Relaxed structures from a DFT study of interstitial H at the threading mixed (a+c) dislocation in AlN (P63mc)

They can include metastable forms and reference structures, such as a clean host or a free molecule. Learned potentials proposed many of the starting structures, and made any amorphous part.

The defect in the dipole's cell (Al336HN336, charge +1), relaxed in r2SCAN:
673
Lattice="18.421 -18.8895 1.8583 18.7425 18.8895 -2.6399 0 0 9.9566" pbc="T T T"
N 13.56 11.777 -1.662
N 22.896 11.657 -1.548
Al 27.484 7.238 -1.421
N 16.72 11.737 -1.449
N 19.838 11.696 -1.418
Al 25.938 9.857 -1.277
N 21.565 14.377 -1.275
N 15.344 14.494 -1.315
N 18.486 14.417 -1.227
Al 26.065 4.582 -1.057
Al 24.433 7.211 -1.088
Al 13.508 9.917 -1.114
Al 15.116 7.193 -0.985
Al 22.877 9.873 -1.002
Al 24.464 12.523 -1.022
N 20.394 17.099 -0.965
Al 18.263 7.209 -0.879
Al 21.368 7.201 -0.912
Al 16.666 9.911 -0.922
Al 19.793 9.892 -0.885
Al 15.165 12.642 -0.889
N 17.311 17.151 -0.943
Al 27.898 2.029 -0.778
Al 16.835 4.511 -0.794
Al 19.957 4.517 -0.771
Al 23.033 4.521 -0.85
Al 18.316 12.597 -0.775
Al 21.414 12.57 -0.817
Al 31.416 1.233 -0.657
Al 24.844 1.853 -0.686
Al 34.503 0.989 -0.632
Al 18.678 1.817 -0.582
Al 21.764 1.82 -0.611
Al 16.989 15.334 -0.564
Al 20.086 15.286 -0.563
Al 29.582 -0.497 -0.534
Al 26.657 -0.805 -0.409
N 31.866 4.672 -0.323
Al 18.914 18.013 -0.26
Al 9.441 0.452 -0.069
Al 33.41 3.704 -0.1
N 7.099 4.418 -0.009
Al 28.662 -3.461 0.11
Al 6.555 0.779 0.058
Al 3.5 0.869 0.068
Al 27.189 -6.248 0.182
N 30.488 -4.314 0.163
Al 13.178 -3.684 0.229
N 28.968 4.652 0.309
N 8.838 7.106 0.312
Al 5.433 3.539 0.392
N 10.377 4.274 0.486
N 27.433 7.255 0.458
N 10.408 9.922 0.479
N 8.718 -4.668 0.627
Al 8.622 3.433 0.607
N 25.895 9.884 0.607
Al 11.767 -6.375 0.701
Al 30.366 -6.202 0.656
Al 30.539 3.903 0.711
Al 7.196 6.209 0.707
N 11.967 7.12 0.669
N 7.172 -7.276 0.785
N 26.048 4.561 0.823
N 24.411 7.213 0.798
N 13.526 9.941 0.799
N 32.647 -1.597 0.945
Al 29.011 6.411 0.871
N 15.128 7.191 0.926
N 22.85 9.89 0.889
N 24.412 12.563 0.865
Al 10.256 -9.021 0.967
Al 10.273 -3.877 0.993
N 13.678 4.413 0.97
N 23.041 4.509 1.042
N 18.269 7.207 1.024
N 21.364 7.201 0.983
Al 27.469 9.011 1.031
N 16.668 9.922 0.984
N 19.78 9.905 1.014
N 15.16 12.663 1.015
N 27.945 1.956 1.104
N 16.854 4.494 1.113
N 19.972 4.505 1.128
Al 10.362 6.123 1.053
N 18.29 12.618 1.126
N 21.374 12.598 1.078
Al 8.745 -6.416 1.196
N 5.824 -4.575 1.165
Al 32.285 -3.414 1.173
N 31.442 1.354 1.237
N 24.868 1.827 1.211
Al 11.935 8.968 1.22
N 29.554 -0.537 1.335
N 34.506 1.027 1.273
N 12.501 1.612 1.331
N 15.605 1.763 1.314
N 18.7 1.8 1.32
N 21.787 1.802 1.29
Al 25.979 6.35 1.297
N 20.024 15.32 1.336
N 16.921 15.353 1.335
Al 27.614 3.748 1.375
Al 13.557 6.255 1.43
Al 24.409 8.987 1.365
Al 13.529 11.767 1.412
N 7.795 -1.969 1.498
N 20.518 -0.907 1.523
N 23.597 -0.897 1.501
N 26.656 -0.831 1.478
Al 12.16 3.438 1.545
Al 22.927 6.307 1.538
Al 15.085 9.013 1.481
Al 22.914 11.653 1.542
N 4.728 -1.835 1.608
N 11.32 -1.33 1.632
N 14.351 -0.996 1.632
N 17.435 -0.919 1.564
Al 34.275 -0.798 1.633
Al 24.61 3.637 1.629
Al 16.717 6.31 1.605
Al 19.841 6.309 1.636
Al 18.229 9.008 1.594
Al 21.336 8.988 1.555
Al 16.706 11.718 1.622
N 18.856 18.05 1.637
N 22.325 -14.386 1.714
N 19.207 -14.34 1.727
Al 7.386 -3.75 1.726
N 19.237 -3.615 1.747
N 22.332 -3.616 1.721
Al 15.321 3.58 1.721
Al 21.546 3.612 1.746
Al 19.837 11.684 1.662
Al 15.285 14.447 1.735
N 25.454 -3.589 1.768
Al 31.31 -0.518 1.767
N 9.414 0.486 1.793
Al 18.45 3.611 1.775
N 33.385 3.778 1.769
Al 18.46 14.389 1.844
Al 21.551 14.356 1.809
N 16.15 -14.275 1.881
N 20.932 -11.687 1.872
N 24.081 -11.733 1.934
N 22.549 -9.019 1.933
N 20.937 -6.318 1.869
N 24.063 -6.321 1.907
N 16.171 -3.636 1.858
N 6.562 0.82 1.948
Al 23.368 0.922 1.925
Al 26.471 1.007 1.856
Al 29.593 1.406 1.906
Al 18.848 -17.976 1.954
N 17.834 -11.648 1.967
N 19.429 -8.994 1.954
N 17.841 -6.311 1.954
Al 4.401 -3.644 1.984
N 28.63 -3.467 2.004
Al 14.126 0.832 2.01
N 3.515 0.897 1.966
Al 17.195 0.896 1.988
Al 20.278 0.907 1.967
Al 33.044 1.997 2.033
N 16.341 -8.983 2.123
N 25.695 -9.025 2.06
N 27.216 -6.27 2.086
N 13.151 -3.76 2.095
Al 17.29 17.121 2.127
Al 20.369 17.073 2.11
Al 20.734 -15.295 2.216
N 14.766 -11.612 2.236
N 14.777 -6.344 2.177
Al 19.011 -1.803 2.201
Al 22.09 -1.798 2.17
Al 25.178 -1.756 2.17
Al 28.27 -1.606 2.164
Al 11.173 0.521 2.178
Al 17.664 -15.257 2.295
Al 15.944 -1.826 2.278
Al 9.489 -1.491 2.334
Al 6.347 -1.017 2.281
Al 3.249 -0.923 2.342
N 5.456 3.575 2.3
Al 19.373 -12.581 2.449
Al 22.474 -12.616 2.426
N 13.266 -8.976 2.438
Al 17.735 -4.508 2.446
Al 20.803 -4.508 2.368
Al 23.911 -4.497 2.382
Al 12.899 -1.97 2.392
Al 20.981 -9.903 2.509
Al 19.401 -7.201 2.518
Al 22.5 -7.212 2.489
N 30.409 -6.164 2.54
Al 27.063 -4.421 2.497
N 8.639 3.441 2.499
N 30.41 3.701 2.477
Al 16.317 -12.537 2.634
Al 17.899 -9.881 2.613
Al 24.102 -9.93 2.558
Al 25.638 -7.197 2.598
N 11.715 -6.344 2.579
Al 14.716 -4.554 2.647
N 7.226 6.23 2.616
N 11.724 -11.599 2.654
Al 16.342 -7.205 2.685
Al 8.195 1.595 2.654
Al 5.114 1.745 2.661
Al 2.034 1.803 2.665
Al 27.242 -9.947 2.762
N 10.205 -8.997 2.847
N 10.145 -3.659 2.763
Al 31.958 4.602 2.793
N 28.956 6.365 2.751
Al 14.838 -9.857 2.87
Al 28.782 -7.13 2.901
N 27.423 8.983 2.914
Al 13.295 -12.483 3.023
Al 13.295 -7.21 3.002
N 32.18 -3.455 3.038
N 10.418 6.13 2.976
N 8.688 -6.361 3.075
Al 11.703 -4.555 3.096
Al 30.439 -4.318 3.1
Al 7.102 4.378 3.054
N 11.969 8.968 3.137
N 27.519 3.674 3.24
N 25.927 6.316 3.183
Al 11.788 -9.854 3.254
N 13.582 6.246 3.34
N 24.371 8.969 3.254
N 13.533 11.808 3.327
Al 10.263 -7.248 3.442
N 12.14 3.452 3.437
Al 29.082 4.625 3.423
N 22.887 6.284 3.432
Al 8.807 7.091 3.373
N 15.094 9.023 3.39
N 22.895 11.658 3.431
N 34.221 -0.773 3.523
N 24.547 3.598 3.52
N 16.71 6.301 3.51
N 19.815 6.295 3.535
N 18.222 9.012 3.496
N 21.314 8.984 3.451
Al 10.374 9.916 3.543
N 16.709 11.744 3.533
N 7.283 -3.664 3.592
N 31.285 -0.546 3.639
N 15.298 3.562 3.627
N 21.499 3.581 3.645
Al 10.417 4.296 3.57
Al 27.483 7.24 3.557
N 19.835 11.697 3.561
Al 8.837 -4.625 3.746
N 18.415 3.588 3.678
Al 11.946 7.124 3.728
Al 25.937 9.858 3.701
N 18.482 14.416 3.746
N 21.564 14.377 3.703
N 15.315 14.503 3.655
N 23.319 0.885 3.826
N 26.419 0.97 3.758
N 29.541 1.331 3.796
Al 13.496 9.937 3.846
N 18.858 -17.949 3.855
Al 7.22 -7.256 3.883
N 4.327 -3.598 3.875
N 14.099 0.799 3.905
N 17.158 0.864 3.887
N 20.234 0.873 3.868
N 33.026 2.043 3.913
Al 26.062 4.585 3.92
Al 24.432 7.212 3.89
Al 32.629 -1.659 4.005
N 28.213 -1.637 4.047
Al 13.653 4.451 4.031
Al 15.112 7.199 3.989
Al 22.876 9.874 3.976
Al 24.464 12.523 3.956
N 20.391 17.099 4.012
N 17.306 17.156 4.03
N 20.749 -15.269 4.119
N 18.968 -1.837 4.1
N 22.049 -1.832 4.071
N 25.138 -1.792 4.071
N 11.153 0.553 4.053
Al 23.03 4.524 4.128
Al 18.261 7.211 4.099
Al 21.367 7.203 4.065
Al 16.66 9.915 4.052
Al 19.791 9.893 4.092
Al 15.147 12.653 4.076
N 17.667 -15.228 4.19
N 15.902 -1.865 4.174
N 9.429 -1.382 4.236
N 6.286 -0.962 4.184
N 3.188 -0.878 4.241
Al 27.889 2.038 4.194
Al 16.833 4.513 4.183
Al 19.955 4.518 4.207
Al 18.312 12.598 4.2
Al 21.413 12.57 4.16
N 19.372 -12.562 4.345
N 22.487 -12.593 4.329
Al 5.837 -4.597 4.263
N 17.69 -4.538 4.34
N 20.769 -4.532 4.267
N 23.882 -4.52 4.287
N 12.878 -2.025 4.271
Al 34.492 0.983 4.343
Al 31.408 1.237 4.314
Al 24.833 1.864 4.288
N 20.976 -9.895 4.409
N 19.376 -7.211 4.415
N 22.492 -7.22 4.393
N 27.02 -4.454 4.389
Al 12.502 1.675 4.401
Al 15.587 1.791 4.389
Al 18.675 1.819 4.396
Al 21.759 1.822 4.367
Al 16.992 15.339 4.397
Al 20.087 15.286 4.413
N 16.3 -12.516 4.52
N 17.877 -9.875 4.505
N 24.116 -9.922 4.465
N 25.649 -7.206 4.512
N 14.654 -4.59 4.531
Al 29.557 -0.476 4.451
N 8.142 1.66 4.545
Al 17.377 -17.037 4.58
N 16.299 -7.219 4.574
Al 7.742 -2.043 4.597
Al 17.416 -0.896 4.642
Al 20.49 -0.888 4.601
Al 23.562 -0.871 4.579
Al 26.613 -0.767 4.557
N 1.985 1.844 4.564
N 5.071 1.792 4.56
N 27.275 -9.949 4.679
Al 4.699 -1.867 4.686
Al 11.29 -1.212 4.727
Al 14.336 -0.954 4.708
N 31.873 4.678 4.658
Al 18.913 18.014 4.716
Al 19.246 -14.372 4.81
Al 22.347 -14.415 4.788
N 14.799 -9.865 4.756
N 28.817 -7.129 4.817
Al 19.218 -3.597 4.826
Al 22.297 -3.597 4.795
Al 25.396 -3.557 4.837
N 13.248 -12.507 4.901
Al 20.946 -11.699 4.95
N 13.238 -7.238 4.885
Al 20.924 -6.305 4.947
Al 16.168 -3.61 4.943
Al 28.497 -3.391 4.875
Al 9.441 0.452 4.909
Al 33.412 3.703 4.879
Al 16.211 -14.312 4.973
Al 24.075 -11.747 5.003
Al 19.438 -8.991 5.035
Al 22.54 -9.018 5.007
Al 17.844 -6.298 5.038
Al 24.033 -6.304 4.979
N 11.618 -4.636 4.964
N 30.237 -4.272 4.968
Al 6.553 0.779 5.037
Al 3.498 0.869 5.046
N 7.099 4.42 4.969
Al 17.869 -11.661 5.054
N 11.74 -9.879 5.135
Al 25.67 -9.025 5.127
Al 16.368 -8.981 5.212
Al 27.166 -6.231 5.153
Al 13.177 -3.684 5.207
Al 14.822 -11.632 5.329
N 10.204 -7.28 5.321
Al 14.798 -6.323 5.271
N 28.968 4.658 5.285
N 8.84 7.111 5.291
Al 5.433 3.54 5.371
N 27.433 7.257 5.437
Al 13.311 -8.986 5.533
Al 30.335 -6.094 5.541
N 10.376 4.275 5.464
N 10.415 9.941 5.461
N 8.718 -4.667 5.606
Al 8.622 3.433 5.586
N 11.965 7.12 5.646
N 25.895 9.885 5.585
Al 11.767 -6.374 5.679
Al 30.54 3.91 5.678
Al 7.197 6.211 5.685
Al 11.786 -11.624 5.752
N 7.172 -7.275 5.763
N 26.047 4.565 5.8
Al 29.011 6.414 5.849
N 24.41 7.214 5.776
N 13.532 9.921 5.765
N 24.413 12.563 5.843
Al 10.256 -9.02 5.944
N 32.635 -1.583 5.922
N 13.677 4.412 5.948
N 15.13 7.185 5.902
N 22.85 9.89 5.867
Al 10.273 -3.877 5.971
N 23.038 4.512 6.02
Al 10.362 6.123 6.031
N 18.269 7.206 6.002
N 21.363 7.202 5.961
Al 27.47 9.013 6.009
N 16.668 9.919 5.961
N 19.781 9.904 5.992
N 15.17 12.671 5.998
N 5.823 -4.575 6.143
N 27.942 1.965 6.078
N 16.854 4.492 6.091
N 19.971 4.505 6.107
N 18.296 12.62 6.104
N 21.377 12.598 6.056
Al 8.745 -6.415 6.174
Al 32.311 -3.379 6.163
N 34.505 1.031 6.248
N 31.444 1.361 6.21
N 24.858 1.839 6.188
Al 11.936 8.964 6.197
N 29.543 -0.513 6.322
N 12.501 1.612 6.309
N 15.604 1.762 6.292
N 18.698 1.8 6.299
N 21.783 1.804 6.268
Al 25.979 6.352 6.276
Al 24.409 8.987 6.344
N 20.042 15.322 6.312
N 16.979 15.365 6.302
N 26.605 -0.785 6.449
Al 27.615 3.756 6.351
Al 13.557 6.253 6.408
Al 13.574 11.702 6.381
N 17.328 -16.999 6.476
N 7.795 -1.969 6.476
N 17.433 -0.919 6.542
N 20.511 -0.906 6.502
N 23.58 -0.892 6.478
Al 12.16 3.438 6.524
Al 22.926 6.309 6.517
Al 15.092 8.999 6.459
Al 21.336 8.988 6.534
Al 22.916 11.652 6.52
N 4.727 -1.835 6.586
N 11.319 -1.331 6.609
N 14.35 -0.996 6.611
Al 34.276 -0.791 6.607
Al 24.607 3.644 6.609
Al 16.719 6.306 6.583
Al 19.841 6.309 6.614
Al 18.231 9.005 6.572
Al 16.72 11.708 6.602
Al 19.842 11.681 6.64
N 18.871 18.053 6.614
N 22.325 -14.386 6.693
N 19.206 -14.34 6.706
Al 7.386 -3.75 6.704
N 19.232 -3.615 6.725
N 22.317 -3.615 6.7
N 25.409 -3.579 6.749
N 28.301 -3.321 6.735
Al 31.302 -0.502 6.742
Al 15.32 3.579 6.699
Al 21.545 3.613 6.725
N 33.385 3.778 6.75
Al 15.417 14.443 6.741
N 20.935 -6.318 6.848
N 16.169 -3.636 6.836
N 9.413 0.485 6.771
Al 26.459 1.038 6.84
Al 18.449 3.611 6.753
Al 18.494 14.388 6.826
Al 21.562 14.355 6.788
Al 18.842 -17.978 6.932
N 16.15 -14.275 6.858
N 20.932 -11.687 6.85
N 24.082 -11.732 6.913
N 17.834 -11.648 6.945
N 19.429 -8.994 6.932
N 22.549 -9.02 6.911
N 17.84 -6.311 6.933
N 24.06 -6.318 6.886
N 6.562 0.82 6.926
N 3.515 0.897 6.944
Al 20.275 0.907 6.946
Al 23.363 0.927 6.903
Al 29.604 1.448 6.893
N 25.698 -9.021 7.039
Al 4.401 -3.644 6.962
H 29.24 -3.619 6.983
Al 14.126 0.832 6.988
Al 17.193 0.896 6.967
Al 33.046 1.997 7.011
N 16.341 -8.983 7.101
N 27.215 -6.238 7.072
N 13.151 -3.76 7.074
Al 25.156 -1.744 7.149
Al 28.204 -1.505 7.122
Al 17.314 17.127 7.111
Al 20.379 17.074 7.09
Al 20.733 -15.295 7.195
N 14.767 -11.611 7.214
N 14.777 -6.344 7.155
Al 19.007 -1.803 7.181
Al 22.082 -1.796 7.15
Al 11.173 0.521 7.157
Al 17.663 -15.258 7.273
Al 20.796 -4.508 7.348
Al 15.942 -1.827 7.257
Al 9.488 -1.491 7.312
Al 6.347 -1.017 7.259
Al 3.248 -0.923 7.319
N 5.456 3.575 7.278
Al 19.373 -12.581 7.427
Al 22.474 -12.616 7.405
N 13.267 -8.975 7.417
Al 17.732 -4.509 7.425
Al 23.89 -4.495 7.364
Al 12.898 -1.97 7.37
N 30.403 3.686 7.445
Al 20.981 -9.903 7.488
Al 24.104 -9.928 7.536
Al 19.4 -7.202 7.497
Al 22.5 -7.213 7.467
N 30.461 -6.115 7.507
Al 26.984 -4.409 7.498
N 8.639 3.441 7.477
Al 16.317 -12.538 7.612
N 11.726 -11.598 7.632
Al 17.899 -9.881 7.591
Al 25.639 -7.194 7.573
N 11.715 -6.344 7.558
Al 14.715 -4.554 7.625
Al 8.195 1.595 7.632
Al 5.114 1.745 7.639
Al 2.034 1.803 7.643
N 7.227 6.231 7.594
Al 27.247 -9.94 7.74
Al 16.342 -7.206 7.663
N 10.145 -3.659 7.742
N 28.957 6.36 7.73
Al 14.839 -9.856 7.848
N 10.205 -8.996 7.825
Al 31.953 4.595 7.769
Al 28.8 -7.102 7.867
N 27.424 8.982 7.892
Al 13.297 -12.48 8.002
Al 13.295 -7.21 7.98
N 32.325 -3.43 8.044
Al 7.102 4.378 8.032
N 10.419 6.129 7.954
N 8.689 -6.361 8.053
Al 11.704 -4.555 8.074
N 11.977 8.964 8.114
Al 11.788 -9.853 8.232
N 27.521 3.666 8.219
N 25.928 6.313 8.162
N 24.372 8.968 8.232
N 13.584 6.244 8.318
Al 10.264 -7.248 8.42
Al 30.963 -4.573 8.41
N 12.141 3.451 8.416
Al 29.083 4.619 8.404
N 22.889 6.282 8.411
Al 8.807 7.09 8.351
N 15.101 9.014 8.369
N 21.316 8.982 8.429
N 34.251 -0.764 8.499
N 24.55 3.593 8.501
Al 10.417 4.295 8.549
N 16.713 6.298 8.488
N 19.817 6.293 8.514
N 18.225 9.009 8.474
Al 10.379 9.907 8.519
N 7.285 -3.663 8.57
N 31.309 -0.552 8.612
N 15.299 3.561 8.606
N 21.502 3.58 8.624
Al 8.838 -4.625 8.723
N 26.436 0.952 8.746
N 18.417 3.587 8.657
Al 11.948 7.12 8.708
N 18.857 -17.948 8.832
N 20.238 0.873 8.847
N 23.326 0.882 8.805
N 29.55 1.322 8.781
Al 7.221 -7.256 8.861
N 4.333 -3.597 8.853
N 14.1 0.798 8.883
N 17.16 0.863 8.866
N 33.03 2.041 8.894
N 28.273 -1.704 9.024
Al 32.675 -1.625 9.008
N 11.154 0.553 9.031
Al 13.654 4.45 9.01
N 20.749 -15.268 9.097
N 18.973 -1.837 9.079
N 22.06 -1.832 9.052
N 25.162 -1.796 9.052
N 17.667 -15.227 9.168
Al 5.841 -4.598 9.241
N 20.779 -4.53 9.247
N 12.879 -2.025 9.249
N 15.903 -1.865 9.153
N 9.43 -1.382 9.214
N 6.288 -0.962 9.162
N 3.194 -0.877 9.219
N 19.372 -12.561 9.324
N 22.488 -12.592 9.307
N 17.694 -4.537 9.319
N 23.915 -4.517 9.271
N 20.978 -9.894 9.387
N 24.119 -9.92 9.443
N 19.378 -7.21 9.393
N 22.498 -7.217 9.371
N 27.134 -4.435 9.414
Al 12.502 1.675 9.38
Al 15.588 1.79 9.367
N 16.299 -12.516 9.499
N 17.878 -9.874 9.483
N 25.663 -7.2 9.486
N 14.655 -4.59 9.509
N 8.144 1.66 9.523
N 1.989 1.845 9.542
N 5.072 1.792 9.538
Al 17.377 -17.036 9.557
N 16.3 -7.22 9.552
Al 7.744 -2.043 9.576
Al 17.418 -0.896 9.62
Al 20.497 -0.889 9.58
Al 23.578 -0.874 9.56
N 14.799 -9.867 9.734
N 27.279 -9.947 9.656
Al 4.703 -1.867 9.664
Al 11.291 -1.212 9.706
Al 14.337 -0.955 9.687
Al 19.246 -14.371 9.788
Al 22.347 -14.415 9.766
N 28.849 -7.127 9.782
Al 19.224 -3.598 9.805
Al 22.313 -3.597 9.776
Al 25.44 -3.553 9.829
N 13.246 -12.512 9.881
Al 20.946 -11.698 9.928
N 13.238 -7.239 9.864
Al 20.927 -6.305 9.926
N 11.619 -4.636 9.942
Al 16.17 -3.61 9.922
Al 16.21 -14.311 9.951
Al 17.869 -11.66 10.032
Al 24.075 -11.746 9.981
Al 19.439 -8.991 10.014
Al 22.542 -9.016 9.986
Al 17.845 -6.298 10.017
Al 24.043 -6.304 9.959
N 11.74 -9.881 10.114
Al 25.673 -9.024 10.107
Al 16.368 -8.981 10.19
Al 14.798 -6.324 10.25
Al 14.82 -11.635 10.308
N 10.205 -7.281 10.3
Al 13.31 -8.987 10.511
Al 11.785 -11.626 10.731
N 17.334 -16.996 11.454
